Within r2SCAN+rVV10, C18H24O2 (space group P-1) is found to have a mean Bader effective charge QB of C of 0.10 e, a mean Bader effective charge QB of H of 0.02 e and a mean Bader effective charge QB of O of -1.16 e.
Within r2SCAN meta-GGA, Ti2WAu (space group P4/mmm) is found to have a number of 3d electrons per titanium atom in filled states of 2.9, an EF-referenced center of mass of the occupied Ti 3d partial DOS of -1.82 eV, a number of 5d electrons per tungsten atom in filled states of 5.2, an EF-referenced center of mass of the occupied W 5d partial DOS of -1.91 eV, a number of 5d electrons per gold atom in filled states of 9.5 and an EF-referenced center of mass of the occupied Au 5d partial DOS of -5.46 eV.
BaCaAg2P2 (space group P-3m1) was studied in r2SCAN meta-GGA, where its me* (∥ ab) equals 0.62 mₑ and its conduction-band effective mass along c equals 0.84 mₑ.
BaPtInSn2 (space group Imm2) was studied in r2SCAN meta-GGA, where its minimum Pt–Sn interatomic distance equals 2.64 angstrom, its minimum Pt–In interatomic distance equals 2.72 angstrom and its minimum Ba–Sn interatomic distance equals 3.58 angstrom.